We ran LAK on r²SCAN geometries on an O atom (bonded to 2 In and 2 Ga at 1.87 to 2.40 Å) in amorphous In-Ga-Zn oxide (In:Ga:Zn = 2:3:1) (defect-free, quenched sample 3) (remark: such values missed their lab check; a learned potential made the glass; the sign means little, as η is near 1) and found that its nuclear quadrupole coupling constant C_Q of ¹⁷O is 2.31 MHz. When a Ga atom (bonded to 4 O at 1.82 to 1.88 Å) in amorphous Ga-Zn-O with Ga:Zn = 1:2 (quenched sample no. 3, free of defects) is calculated with LAK on r²SCAN geometries (remark: such values missed their lab check; a learned potential made the glass; the sign means little, as η is near 1), the ⁷¹Ga C_Q is -15.4 MHz. When the reaction of SiCl3OCH3 with CH3OH to form SiCl2(OCH3)2 and HCl in the gas phase is calculated with transition-state theory with Eckart tunneling on PW6B95-D3(BJ)//ωB97X-D3(BJ) (remark: the same calculation in ωB97M-V missed its lab check on rates), the log₁₀ of the rate coefficient in cm³ molecule⁻¹ s⁻¹ at 100 °C in the high-pressure limit is -23.8, the log₁₀ of the rate coefficient in cm³ molecule⁻¹ s⁻¹ at 200 °C in the high-pressure limit is -21.9, the log₁₀ of the rate coefficient in cm³ molecule⁻¹ s⁻¹ at 300 °C in the high-pressure limit is -20.7 and the log₁₀ of the rate coefficient in cm³ molecule⁻¹ s⁻¹ at 400 °C in the high-pressure limit is -19.8. When an O atom (bonded to 1 H at 0.96 Å, 1 Si at 1.67 Å and 1 Zr at 2.28 Å; bonded to the added H; 1.6 Å into the amorphous SiO2 from the interface) at interstitial H (charge +1; 2.0 Å into the amorphous SiO2 from the interface) in a stack of ZrO2 on SiO2 (both amorphous) is calculated with r²SCAN ΔSCF on HSE06 geometries (remark: atoms' shifts narrowly missed their lab check; one small model of the interface; not converged with the cell's size), the ΔE_B(O 1s) relative to the same atom in the defect-free system is 3.46 eV.